Calculated properties

InGaZnO<sub>4</sub> (amorphous, quench rate = 3 K/ps), Zn atom (with a share of the trapped electrons; neighbours O at 1.98, 1.99 and 2.05 Å; nearest metal Ga at 2.51 Å; 1.45 Å from the defect) at an O vacancy (charge 0; the missing O was bonded to 2 Ga and 1 Zn; nearest metals Ga at 1.4 Å, Zn at 1.4 Å, Ga at 2.1 Å, Zn at 3.5 Å and Zn at 3.6 Å) / LAK ΔSCF on r²SCAN geometries (remark: not checked against measurements; a learned potential made the glass) / core-level Zn 2p binding-energy shift (relative to its element's mean in the defect-free film): -0.47 eV